crystal & system & theory & remark & result \\
\hline
glassy O-Al (40 at.% Al, balance O) & F dopant on an O site (F$_{O}$), mean of the individual site values, E$_F$ at the valence band top, Δμ = 0 relative to the F$_2$ and O$_2$ molecules & HSE06 hybrid DFT & this method failed its lab check; a learned potential made the glass & formation energy of the defect with charge +1 -2.96 eV; formation energy of the defect with charge 0 2.45 eV \\
glassy O-W (25 at.% W, balance O) & Ta dopant on a W site (Ta$_{W}$), site-averaged value, E$_F$ = E$_v$, elemental references Ta and W, each in the A2 (bcc) structure & r2SCAN meta-GGA & the same calculation in HSE06 failed its lab check; a learned potential made the glass & formation energy of the defect with charge 0 -0.40 eV; formation energy of the defect with charge -1 0.01 eV; formation energy of the defect with charge -2 2.71 eV; formation energy of the defect with charge -3 5.66 eV \\